{"compound": "iodine transfer from adsorbed SiI₃CH₃ to the Si-terminated TiSi(210) surface (b < c < a setting) to form adsorbed SiI₂CH₃", "method": "harmonic transition-state theory on optB88-vdW//rev-vdW-DF2", "remark": "the same calculation in rev-vdW-DF2 missed its lab check on barriers; an adsorbate has partly split; the saddle is mainly another motion than the bond's breaking", "log10 of the forward rate constant in s⁻¹ at 200 °C": 12.2, "log10 of the forward rate constant in s⁻¹ at 300 °C": 12.2, "log10 of the forward rate constant in s⁻¹ at 400 °C": 12.2}
{"compound": "CaIr₂B₂", "space_group": "Fddd, #70", "system": "r2SCAN structure, axes a < b < c", "method": "DFT-HSE06", "(ρ₀λ)_a, constant mean free path [×10⁻¹⁶ Ω m²]": 60.8, "ρλ along the b axis at constant λ [×10⁻¹⁶ Ω m²]": 34.4, "c-axis ρ₀λ figure of merit in the constant-mean-free-path approximation [×10⁻¹⁶ Ω m²]": 76.5, "ρ×λ figure of merit (constant mean free path, from the isotropic average of the conductivity tensor) [×10⁻¹⁶ Ω m²]": 51.2}
{"compound": "gas-phase dissociative electron attachment e⁻ + Hf(NHMe)(OMe)3 → Hf(OMe)3⁻ + NHMe", "method": "B2GP-PLYP-D3(BJ)//ωB97X-D3(BJ)", "remark": "not checked against measurements", "thermodynamic energy threshold E_thr at 0 K [eV]": 3.82}
{"compound": "a free-standing (112) film of 8 cation layers cut from tetragonal (P42/nmc) Hf0.5Zr0.5O2", "system": "indexed on a 3.6 × 3.6 × 5.2 Å cell, Hf and Zr in alternate planes, with 2 × (O replaced by 2 F) on each face per 37 Å² cell", "method": "r2SCAN+rVV10", "remark": "not checked against measurements", "surface energy per unit area (mean of both faces, relative to the crystal and free HF and H2O at 0 K) [J/m2]": -0.47, "energy with respect to the bulk monoclinic (P21/c) phase and isolated HF and H₂O molecules at 0 K [meV per cation]": -40.3, "bulk energy of the parent phase with respect to monoclinic P21/c bulk [meV per cation]": 94.9, "vacuum-level difference ΔE_vac between the two sides (absolute value) [eV]": 0.01}
{"compound": "bare (-111) surface of monoclinic ZrO₂", "system": "surface O atom (bonded to H and 2 Zr; 0.1 Å above the adsorbate-free surface's top heavy atom) beside reacted HCOOH (split into CHO2 (on Zr) and H (on O)), coverage 0.75 per nm²", "method": "HSE06 ΔSCF on r2SCAN+rVV10 geometries", "remark": "its lab check passed, but had no case like this; other products may be lower", "O 1s core-electron binding energy (CEBE) from the adsorbate-free substrate's vacuum level on a scale anchored to one measured line [eV]": 536.74, "O 1s binding energy shift relative to the substrate peak [eV]": 1.57}
{"compound": "Mo((CH3)3CNH2)(NH2) adsorbed on Mo/N-terminated β-Mo2N(001)", "method": "RPBE//rev-vdW-DF2", "remark": "the same calculation in rev-vdW-DF2 missed its lab check", "formation energy referenced to solid Mo and gas-phase CH₄, NH₃ and H₂ [eV]": 3.59}
{"compound": "amorphous phase of In-Ga-Zn-O with 10:1:1 cation stoichiometry", "system": "In atom (bonded to 5 O at 2.06 to 2.18 Å), defect-free, quenched sample 1", "method": "LAK on r2SCAN geometries", "remark": "such values missed their lab check, which had only other elements; a learned potential made the glass", "C_Q (e²qQ/h) of ¹¹⁵In [MHz]": 203}
{"compound": "Σ17 (410)[001] symmetric tilt grain boundary in bcc W", "method": "PBEsol+SOC + Landauer transport", "remark": "the same calculation in r2SCAN missed its lab check", "resistance-area product [fΩ m²]": 1.22, "R̄ [%]": 49.8, "ballistic Landauer conductance per unit area [×10¹⁵ S/m²]": 0.4076}
{"compound": "gaseous MgI2⁺", "system": "doublet, cation of: magnesium diiodide", "method": "ωB97X-D3(BJ)", "zero-point vibrational energy [eV]": 0.047}
{"compound": "amorphous Ga-Zn oxide (Ga:Zn = 1:1)", "system": "metal with a share of the trapped electrons at interstitial H (charge -1; with two electrons trapped on metals)", "method": "HSE06 ΔSCF on r2SCAN geometries", "remark": "not checked against measurements; a learned potential made the glass; without the cell's charged background, about 0.2 eV higher per unit of positive charge; some sites may ionize in a larger cell; most sites include a lasting rearrangement of the glass; most sites are probably less stable than at charge +1", "average Ga 2p binding energy shift for 6 sites occupied by Ga, with respect to the Ga average in the defect-free film [eV]": -0.47, "minimum Ga 2p core-level binding-energy shift over 6 Ga sites (relative to the Ga mean in the defect-free film) [eV]": -1.00, "Ga 2p binding energy minus its mean over Ga atoms in the defect-free film, highest of 6 sites where the atom in question is Ga [eV]": -0.15, "average Zn 2p binding energy shift for 10 sites occupied by Zn, with respect to the Zn average in the defect-free film [eV]": -0.24, "minimum Zn 2p core-level binding-energy shift over 10 Zn sites (relative to the Zn mean in the defect-free film) [eV]": -0.79, "Zn 2p binding energy minus its mean over Zn atoms in the defect-free film, highest of 10 sites where the atom in question is Zn [eV]": 0.43}
{"compound": "the reaction Rh(C2H4)2(acac)* + O* → Rh(CH3C(O)CHC(CH2)O)(C2H4)2* + OH* on Rh(111)", "system": "acac: acetylacetonate", "method": "harmonic transition-state theory on RPBE//rev-vdW-DF2", "log10 k_fwd (s⁻¹ per site, unit coverages) at 200 °C": 3.0, "log10 k_fwd (s⁻¹ per site, unit coverages) at 300 °C": 4.7, "log10 k_fwd (s⁻¹ per site, unit coverages) at 400 °C": 6.0, "log10 of the reverse rate constant in s⁻¹ at 300 °C, per site at unit coverages": 4.1}
{"compound": "an O vacancy with added H near the interface of amorphous HfO2 on amorphous In2O3", "system": "2.0 Å into the amorphous HfO2 from interface 1", "method": "DFT-HSE06", "remark": "one site in one model; a lower structure may be missing; the passivant doesn't stay bonded at the defect; not checked against measurements", "passivation energy with respect to molecular H₂ for EF at midgap of amorphous In₂O₃ (exothermic < 0) [eV]": -2.57}